clean (110) surface of molybdenum, reaction Mo(CO)6 → Mo(CO)5* + CO* at a full inhibitor layer of C6H6 (bound by C6H6 → C6H5* + ½ H2; 2.6 per nm²), 1.54 nm² periodic slab, gas held at 10 Pa
functional: transition-state theory on rev-vdW-DF2//r2SCAN+rVV10
remark: not checked against measurements; from a constrained structure, not a true saddle; the inhibitors move aside, over an unknown barrier; the rate leaves out the wait in a deeper state, so may be far too fast; the top may be a constrained point on the way into the layer; with estimated vibrations
log10 of net reaction events per site per second at 150 °C, disregarding competing reactions: -6.7
log10 of net reaction events per site per second at 250 °C, disregarding competing reactions: -5.8
log10 of net reaction events per site per second at 350 °C, disregarding competing reactions: -5.1

model native oxide of W: a-WO3, 4.1 OH nm⁻², reaction RuCpEt(CO)2 → Ru(C5H5)(CO)2* + Et* (RuCpEt(CO)2 = dicarbonyl(cyclopentadienyl)(ethyl)ruthenium), 1.46 nm² periodic slab, gas held at 10 Pa
functional: transition-state theory on HSE06-D3(BJ)//r2SCAN+rVV10
remark: r2SCAN+rVV10 missed its lab check on sticking probabilities; from a constrained structure, not a true saddle; one patch of a glass that a learned potential made; the product can fall back, so it assumes a further step that takes 1 s; with estimated vibrations
log10 of net reaction events per site per second at 150 °C, disregarding competing reactions: -14.0
log10 of net reaction events per site per second at 250 °C, disregarding competing reactions: -14.0
log10 of net reaction events per site per second at 350 °C, disregarding competing reactions: -14.0
log10 of net reaction events per site per second at 450 °C, disregarding competing reactions: -14.0

TiN(100) (clean surface), reaction Ru(EtCp)(dmpd) → Ru(EtCp)* + dmpd* (Ru(EtCp)(dmpd) = (2,4-dimethylpentadienyl)(ethylcyclopentadienyl)ruthenium) at a full inhibitor layer of acetylacetone (enol) (bound by Hacac → C5H7O2* + ½ H2; 3.4 per nm²), less one molecule per cell,, 1.78 nm² periodic slab, gas held at 10 Pa
functional: transition-state theory on rev-vdW-DF2//r2SCAN+rVV10
remark: not checked against measurements; from a constrained structure, not a true saddle; its electronic state is in doubt; the final products' energy is unknown; with estimated vibrations
log10 of net reaction events per site per second at 150 °C, disregarding competing reactions: -60.0
log10 of net reaction events per site per second at 250 °C, disregarding competing reactions: -48.8
log10 of net reaction events per site per second at 350 °C, disregarding competing reactions: -41.2

bare W(110), reaction Hf(MeCp)2Me(OMe) → C14H19HfO* + H* (by C-H scission; Hf(MeCp)2Me(OMe) = methoxo(methyl)bis(methylcyclopentadienyl)hafnium) at a full inhibitor layer of butylphosphonic acid (bound by BuPO3H2 → PC4H10O3* + ½ H2; 5.4 per nm²), less one molecule per cell,, 1.48 nm² cell, gas at 10 Pa
functional: transition-state theory on r2SCAN+rVV10
remark: not checked against measurements; from a constrained structure, not a true saddle; the final products' energy is unknown; the reference layer relaxed to a lower form; with estimated vibrations
log10 of net reaction events per site per second at 150 °C, disregarding competing reactions: -47.0
log10 of net reaction events per site per second at 250 °C, disregarding competing reactions: -38.9
log10 of net reaction events per site per second at 350 °C, disregarding competing reactions: -33.3

H-capped silicon (100)-(2×1) surface, one H on each atom of the dimers, reaction Si-H* + SiH3(NSi2H6) → Si-NSi2H6* + SiH4, 1.18 nm² periodic slab, gas held at 10 Pa
functional: transition-state theory on HSE06-D3(BJ)//r2SCAN+rVV10
remark: r2SCAN+rVV10 missed its lab check on sticking probabilities; the saddle covers only part of the step; with estimated vibrations
log10 of net reaction events per site per second at 150 °C, disregarding competing reactions: -13.5
log10 of net reaction events per site per second at 250 °C, disregarding competing reactions: -11.3
log10 of net reaction events per site per second at 350 °C, disregarding competing reactions: -9.8
log10 of net reaction events per site per second at 450 °C, disregarding competing reactions: -8.7

methylated amorphous SiO2 (a model of SiOCH), with 2.8 Si-CH3 and 1.4 OH per nm², reaction Ru(tmm)(CO)3 → Ru(tmm)(CO)2* + CO (Ru(tmm)(CO)3 = tricarbonyl(trimethylenemethane)ruthenium) at a full inhibitor layer of (dimethylamino)trimethylsilane (bound by SiMe3(NMe2) + H* → SiC3H9* + C2H7N; 0.7 per nm²), 1.45 nm² cell, gas at 10 Pa
functional: transition-state theory on rev-vdW-DF2//r2SCAN+rVV10
remark: not checked against measurements; one patch of a glass that a learned potential made; the slab may have a lower form; with estimated vibrations
log10 of net reaction events per site per second at 150 °C, disregarding competing reactions: -18.3
log10 of net reaction events per site per second at 250 °C, disregarding competing reactions: -15.0
log10 of net reaction events per site per second at 350 °C, disregarding competing reactions: -12.6

clean (0001) surface of ruthenium, reaction Hf(NMe2)4 → C8H23HfN4* + H* (by C-H scission; Hf(NMe2)4 = tetrakis(dimethylamido)hafnium) at a full inhibitor layer of N,N-dimethylaniline (bound by PhNMe2 → C8H10N* + ½ H2; 1.9 per nm²), less one molecule per cell,, 1.57 nm² periodic slab, gas held at 10 Pa
functional: transition-state theory on optB88-vdW//r2SCAN+rVV10
remark: not checked against measurements; assumes that the H is carried off; with estimated vibrations
log10 of net reaction events per site per second at 150 °C, disregarding competing reactions: 4.1
log10 of net reaction events per site per second at 250 °C, disregarding competing reactions: 4.1
log10 of net reaction events per site per second at 350 °C, disregarding competing reactions: 4.0

amorphous RuO2 film on Ru(0001) bearing 3.8 OH/nm² (model of the native oxide on Ru), reaction SiMe3(NMe2) → C5H14NSi* + H* (by C-H scission; SiMe3(NMe2) = (dimethylamino)trimethylsilane), 1.57 nm² periodic slab, gas held at 10 Pa
functional: transition-state theory on rev-vdW-DF2//r2SCAN+rVV10
remark: this method missed its lab check on sticking probabilities; a by-product's leaving isn't counted; includes a change of the surface's moments; includes a rearrangement of the surface; its electronic state is in doubt; one patch of a glass that a learned potential made; with estimated vibrations
log10 of net reaction events per site per second at 150 °C, disregarding competing reactions: -0.4
log10 of net reaction events per site per second at 250 °C, disregarding competing reactions: -0.4
log10 of net reaction events per site per second at 350 °C, disregarding competing reactions: -0.5
log10 of net reaction events per site per second at 450 °C, disregarding competing reactions: -1.2

Cu2O(100) surface bearing 5.6 bridging OH groups per nm², representing the native oxide of copper, reaction [C2H3O2]* + Ru(tmm)(CO)3 → [C2H3O2]Ru(tmm)(CO)2* + CO (Ru(tmm)(CO)3 = tricarbonyl(trimethylenemethane)ruthenium) at a full inhibitor layer of acetic acid (bound by AcOH + OH* → C2H3O2* + H2O; 5.6 per nm²), 1.43 nm² periodic slab, gas held at 10 Pa
functional: transition-state theory on rev-vdW-DF2//r2SCAN+rVV10
remark: not checked against measurements; an unconfirmed saddle; the separated products may be too high; with estimated vibrations
log10 of net reaction events per site per second at 150 °C, disregarding competing reactions: -20.8
log10 of net reaction events per site per second at 250 °C, disregarding competing reactions: -17.1
log10 of net reaction events per site per second at 350 °C, disregarding competing reactions: -14.5

OH-terminated amorphous Al2O3 (7.2 OH nm⁻²), reaction SiMe3(NEt2) → SiMe3* + NEt2* (SiMe3(NEt2) = (diethylamino)trimethylsilane), 1.11 nm² periodic slab, gas held at 10 Pa
functional: transition-state theory on ωB97M-V//r2SCAN+rVV10
remark: r2SCAN+rVV10 missed its lab check on sticking probabilities; one patch of a glass that a learned potential made; the product can fall back, so it assumes a further step that takes 1 s; the slab has a lower form; with estimated vibrations
log10 of net reaction events per site per second at 150 °C, disregarding competing reactions: -9.6
log10 of net reaction events per site per second at 250 °C, disregarding competing reactions: -8.7
log10 of net reaction events per site per second at 350 °C, disregarding competing reactions: -9.6
log10 of net reaction events per site per second at 450 °C, disregarding competing reactions: -10.6

a-Si3N4 with an areal density of 4.3 per nm² for NH2 and 4.3 per nm² for NH, reaction [C5H7O2]* + Ru(dmpd)2 → dmpd* + [C5H7O2]Ru(dmpd) (Ru(dmpd)2 = bis(2,4-dimethylpentadienyl)ruthenium) at a full inhibitor layer of acetylacetone (enol) (bound by Hacac + NH2* → C5H7O2* + NH3; 3.4 per nm²), less one molecule per cell,, 1.16 nm² periodic slab, gas held at 10 Pa
functional: transition-state theory on HSE06-D3(BJ)//r2SCAN+rVV10
remark: not checked against measurements; from a constrained structure, not a true saddle; its edge-sharing tetrahedra may be unusually reactive; one patch of a glass that a learned potential made; the final products' energy is unknown; the slab has a lower form; with estimated vibrations
log10 of net reaction events per site per second at 150 °C, disregarding competing reactions: -82.4
log10 of net reaction events per site per second at 250 °C, disregarding competing reactions: -67.1
log10 of net reaction events per site per second at 350 °C, disregarding competing reactions: -56.6

bare Cu(111), reaction Hf(NEtMe)4 → Hf(NEtMe)3* + NEtMe* (Hf(NEtMe)4 = tetrakis(ethylmethylamido)hafnium) at a full inhibitor layer of acetylacetone (enol) (bound by Hacac → C5H7O2* + ½ H2; 2.7 per nm²), less one molecule per cell,, 1.48 nm² cell, gas at 10 Pa
functional: transition-state theory on optB88-vdW//r2SCAN+rVV10
remark: not checked against measurements; an unconfirmed saddle; the inhibitors move aside, over an unknown barrier; the product can fall back, so it assumes a further step that takes 1 s; with estimated vibrations
log10 of net reaction events per site per second at 150 °C, disregarding competing reactions: -20.4
log10 of net reaction events per site per second at 250 °C, disregarding competing reactions: -19.6
log10 of net reaction events per site per second at 350 °C, disregarding competing reactions: -19.1

hydroxylated monoclinic ZrO2(-111), with 4.5 bridging OH per nm², reaction [C4H8O]H* + HfCl4 → [C4H8O]HfCl3* + HCl at a full inhibitor layer of butanal (bound by butanal + H* → C4H9O*; 3.0 per nm²), less one molecule per cell,, 1.33 nm² cell, gas at 10 Pa
functional: transition-state theory on ωB97M-V//r2SCAN+rVV10
remark: not checked against measurements; an unconfirmed saddle; with estimated vibrations
log10 of net reaction events per site per second at 150 °C, disregarding competing reactions: -16.7
log10 of net reaction events per site per second at 250 °C, disregarding competing reactions: -11.0
log10 of net reaction events per site per second at 350 °C, disregarding competing reactions: -7.1

OH-terminated amorphous HfO2 (6.7 OH nm⁻²), reaction O-[C6H15Si]* + HfCp(NMe2)3 → O-Hf(C5H5)(NMe2)2* + [C6H15Si]NMe2 (HfCp(NMe2)3 = (cyclopentadienyl)tris(dimethylamido)hafnium) at a full inhibitor layer of butyl(dimethylamino)dimethylsilane (bound by SiMe2(nBu)(NMe2) + H* → SiC6H15* + C2H7N; 2.5 per nm²), less one molecule per cell,, 1.19 nm² periodic slab, gas held at 10 Pa
functional: transition-state theory on ωB97M-V//r2SCAN+rVV10
remark: not checked against measurements; from a constrained structure, not a true saddle; one patch of a glass that a learned potential made; the final products' energy is unknown; with estimated vibrations
log10 of net reaction events per site per second at 150 °C, disregarding competing reactions: -36.4
log10 of net reaction events per site per second at 250 °C, disregarding competing reactions: -30.6
log10 of net reaction events per site per second at 350 °C, disregarding competing reactions: -26.6

amorphous MoO3 with 4.1 OH per nm² (a model of molybdenum's native oxide), reaction O-H* + Hf(OtBu)4 → O-Hf(OtBu)3* + tBuOH (Hf(OtBu)4 = tetrakis(tert-butoxo)hafnium), 1.46 nm² cell, gas at 10 Pa
functional: transition-state theory on optB88-vdW//r2SCAN+rVV10
remark: r2SCAN+rVV10 missed its lab check on sticking probabilities; a structure isn't fully relaxed; an upper limit; no saddle was found; one patch of a glass that a learned potential made; with estimated vibrations
log10 of net reaction events per site per second at 150 °C, disregarding competing reactions: 4.1
log10 of net reaction events per site per second at 250 °C, disregarding competing reactions: 4.0
log10 of net reaction events per site per second at 350 °C, disregarding competing reactions: 4.0
log10 of net reaction events per site per second at 450 °C, disregarding competing reactions: 3.9

clean TiSi2(001) with the C54 structure, reaction Hf(NMe2)4 → Hf(NMe2)3* + NMe2* (Hf(NMe2)4 = tetrakis(dimethylamido)hafnium) at a full inhibitor layer of (dimethylamino)trimethylsilane (bound by SiMe3(NMe2) → SiC3H9* + C2H6N*; 1.3 per nm²), less one molecule per cell,, 1.57 nm² periodic slab, gas held at 10 Pa
functional: transition-state theory on r2SCAN+rVV10
remark: not checked against measurements; the product can fall back, so it assumes a further step that takes 1 s; the slab has a lower form; with estimated vibrations
log10 of net reaction events per site per second at 150 °C, disregarding competing reactions: 2.0
log10 of net reaction events per site per second at 250 °C, disregarding competing reactions: 1.9
log10 of net reaction events per site per second at 350 °C, disregarding competing reactions: 1.8

(2×1)-reconstructed Si0.5Ge0.5(100) with each dimer atom capped by one Cl, reaction SiHCl3 → SiHCl2* + Cl* (opening one of the surface's Si-Ge bonds), 1.22 nm² periodic slab, gas held at 10 Pa
functional: transition-state theory on HSE06-D3(BJ)//r2SCAN+rVV10
remark: r2SCAN+rVV10 missed its lab check on sticking probabilities; a lower path may exist; one random arrangement of the alloy; the product can fall back, so it assumes a further step that takes 1 s; with estimated vibrations
log10 of net reaction events per site per second at 150 °C, disregarding competing reactions: -29.0
log10 of net reaction events per site per second at 250 °C, disregarding competing reactions: -25.0
log10 of net reaction events per site per second at 350 °C, disregarding competing reactions: -23.1
log10 of net reaction events per site per second at 450 °C, disregarding competing reactions: -21.7